- RbGe (P-43n): r2SCAN+rVV10 net spin moment 0.00 Bohr magnetons per atom
- Li2Ge3B12 (P42/mmc): r2SCAN net spin moment 0.00 Bohr magnetons per atom
- pyrite-type PtP2 (Pa-3): r2SCAN net spin moment 0.00 Bohr magnetons per atom
- Rb2AuH (Fm-3m): r2SCAN net spin moment 0.00 Bohr magnetons per atom